- BiIn₃Te₂ in I4/mmm, tetragonal, (101) surface, outermost layer Bi, subsurface In: r2SCAN+rVV10 work function φ 4.50 eV
- Ce₃AlC in Pm-3m, cubic, (111) surface, outermost layer a half-occupied layer of C, subsurface Ce₃Al: DFT (r2SCAN) work function φ 3.24 eV
- InTaSe₂ in P-6m2, hexagonal, (10-11) surface, outermost layer Ta, subsurface Se: DFT (r2SCAN) work function φ 3.61 eV
- ErCu₄Au in F-43m, cubic, (111) surface, outermost layer Er, subsurface Cu: DFT (r2SCAN) work function φ 3.16 eV
- Pd₇P₃ in R-3, rhombohedral, (10-11) surface, outermost layer Pd, subsurface P: DFT (r2SCAN) work function φ 4.75 eV
- TmPtSi in Pnma, orthorhombic, (101) surface, outermost layer Tm₂PtSi, subsurface Pt: DFT (r2SCAN) work function φ 3.20 eV
- LaGa₂Al₂ in I4/mmm, tetragonal, (101) surface, outermost layer Al, subsurface Ga: DFT (r2SCAN) work function φ 4.47 eV
- EuAgP in P63/mmc, (10-10) surface, ending in half a plane of Eu over AgP: DFT (r2SCAN) work function φ 1.96 eV
- La₂Pt₃Ge in Pmm2, orthorhombic, (001) surface, outermost layer Pt, subsurface La: DFT (r2SCAN) work function φ 4.11 eV
- HfMn6Sn6 in P6/mmm, (10-10) surface, ending in HfMn2Sn2 over 2 Sn: DFT (r2SCAN) work function φ 4.13 eV
- LaPdP in P6₃/mmc, hexagonal, (10-12) surface, outermost layer PdP, subsurface 2 La: DFT (r2SCAN) work function φ 3.01 eV
- Sc4C5 in Pbam, (100) surface, ending in Sc over C: DFT (r2SCAN) work function φ 3.69 eV